Simulation summary

Task: estimate the RPBE on rescaled r²SCAN geometries result for cleavage on the (01-12) plane of ruthenium metal in #194 (cut between atomic planes 0.53 Å apart) (remark: not checked against measurements).
Answer: relaxed work of separation (both faces together, in the 1×1 cell) 5.69 J/m², rigid work of separation (both faces together, unrelaxed) 5.98 J/m² and peak traction (in rigid separation, estimated at r2SCAN's peak opening) 37.9 GPa

Task: estimate the LAK ΔSCF on r²SCAN geometries result for an O atom (bonded to 2 Ta at 1.83 to 2.02 Å with an angle of 139°; 4.0 Å into the amorphous Ta2O5 from the electrode's outer plane) in a stack of amorphous Ta2O5 between TiN(001) electrodes with 5.2 more O per nm² (remark: atoms' shifts narrowly missed their lab check; one small model of the interface; the shift's zero is unsure by a few tenths of an eV).
Answer: core-level O 1s binding-energy shift (relative to the mean line 3 to 5.5 Å from the metal in the amorphous Ta2O5) 0.36 eV

Task: estimate the harmonic transition-state theory on optB88-vdW//rev-vdW-DF2 result for scission of SiHN(CH3)2* into SiN(CH3)2* and H* on the (011) face of PtSi terminated by Si (axes b < a < c) (remark: the same calculation in rev-vdW-DF2 missed its lab check on barriers).
Answer: log10 of the forward rate constant in s⁻¹ (200 °C) 8.8, log10 of the forward rate constant in s⁻¹ (300 °C) 9.6, log10 of the forward rate constant in s⁻¹ (400 °C) 10.1 and log10 of the backward rate constant in s⁻¹ (300 °C, per site at unit coverages) 7.2

Task: estimate the r²SCAN result for the Σ59 (3 3 10)[1-10] symmetric tilt grain boundary in bcc Nb (remark: not checked against measurements; may depend on the cell's size).
Answer: work of separation 3.88 J/m²

Q: What does LAK on r²SCAN geometries give for an O atom (bonded to 1 In, 1 Ga and 2 Zn; 2.38 Å from the defect) at interstitial H (charge -1; as H on metal; nearest metals Zn at 1.8 Å, In at 1.9 Å, Ga at 2.9 Å, Zn at 3.1 Å and In at 3.1 Å) in amorphous phase of In-Ga-Zn-O with 3:2:1 cation stoichiometry (remark: such values missed their lab check; a learned potential made the glass; usually not the lowest form at this charge)?
A: The quadrupole coupling C_Q of ¹⁷O is -2.96 MHz.

Q: What does RPBE//rev-vdW-DF2 give for the bond scission of adsorbed C2H4 that gives CH2CH* and H* on rhodium (111) (remark: not checked against measurements)?
A: The reaction energy (each species adsorbed separately) is 0.13 eV.

Task: estimate the r²SCAN+SOC + Boltzmann transport with a constant mean free path result for KGa in #62 (r2SCAN structure, axes b < c < a) (remark: the same calculation in r2SCAN missed its lab check; the mean Hall coefficient's sign depends on the scattering that is assumed; may not be converged; so anisotropic that a polycrystal's value can lie far from the mean; numerically unsure, as it hardly conducts in one direction).
Answer: ordinary weak-field Hall coefficient at 295 K (negative if electron-like) (field along a) 19.5 ×10⁻¹⁰ m³/C, ordinary weak-field Hall coefficient at 295 K (negative if electron-like) (field along b) -87.1 ×10⁻¹⁰ m³/C, ordinary weak-field Hall coefficient at 295 K (negative if electron-like) (field along c) 34.5 ×10⁻¹⁰ m³/C and ordinary weak-field Hall coefficient at 295 K (negative if electron-like) (averaged over directions) -11.0 ×10⁻¹⁰ m³/C

Q: What does HSE06 on r²SCAN geometries give for an In atom (neighbours O at 2.11, 2.14, 2.21, 2.25 and 2.27 Å; H at 2.00 Å; nearest metal Ga at 3.19 Å; 2.0 Å from the defect) at interstitial H (charge -1; as H on metal; nearest metals In at 2.0 Å, In at 2.1 Å, In at 2.3 Å, Zn at 2.8 Å and Ga at 3.4 Å) in amorphous phase of In-Ga-Zn-O with 5:1:3 cation stoichiometry (remark: such values missed their lab check, which had only other elements; a learned potential made the glass; usually not the lowest form at this charge)?
A: The quadrupole coupling C_Q of ¹¹⁵In is 192 MHz and the field-gradient asymmetry η is 0.44.

Task: estimate the ωB97M(2)//PBE0-D3(BJ) result for the gas-phase reaction TiHI3 → TiI2 + HI (remark: not checked against measurements; the functionals disagree widely; the products need a change of spin).
Answer: activation enthalpy at 298 K (one step) 216.7 kJ/mol

Q: What does r²SCAN give for N trapped at a vacancy in platinum in #225 (N next to 4 Pt) (remark: run without spin, though r2SCAN would give the crystal moments; rough, from a coarse k-mesh)?
A: The relaxation volume is 4.5 Å³.

Q: What does r²SCAN ΔSCF on r²SCAN+rVV10 geometries give for a C atom (bonded to H and 2 C, and to Mo of the surface; C-C 1.43 to 1.45 Å, C-surface Mo 2.58 Å; one of 2 alike) of intact adsorbed benzotriazole on uncovered (110) face of molybdenum (coverage 0.89 per nm²) (remark: not checked against measurements)?
A: The core-level C 1s binding-energy shift (relative to C bonded to H and 2 C in gaseous benzotriazole, 1.38 and 1.41 Å from its heavy neighbours, after adding the adsorbate-free surface's work function) is -1.34 eV, the initial-state part of the C 1s shift (relative to C bonded to H and 2 C in gaseous benzotriazole, 1.38 and 1.41 Å from its heavy neighbours, after adding the adsorbate-free surface's work function) is 1.45 eV and the final-state (screening) part of the C 1s shift (relative to C bonded to H and 2 C in gaseous benzotriazole, 1.38 and 1.41 Å from its heavy neighbours, after adding the adsorbate-free surface's work function) is -2.79 eV.

Task: estimate the HSE06 ΔSCF on r²SCAN geometries result for an O atom (neighbours Ga at 1.83 Å (which has 4 O), Zn at 2.00 Å (4 O), Zn at 2.04 Å (4 O), In at 2.22 Å (5 O)) in amorphous In-Ga-Zn oxide (In:Ga:Zn = 2:1:1) (defect-free, quenched sample 7) (remark: not checked against measurements; a learned potential made the glass).
Answer: core-level O 1s binding-energy shift (relative to its element's mean in the defect-free film) 0.22 eV